Computed values

A (001)-oriented surface of gold (Au) (I4/mmm) (7.2 Å thick film) was studied in PBE (remark: doubtful: it includes the strain energy of another functional's geometry), where its specific surface energy equals 0.95 J m-2. When Au (Fm-3m) is measured, the mean surface energy is 1.4 J/m² (solid-vapor).
Within r²SCAN, the (001) surface of RuCo2 (C2/m) (11.4 Å film) (remark: doubtful: it includes the strain energy of another functional's geometry) is found to have a specific surface energy of 2.99 J m-2.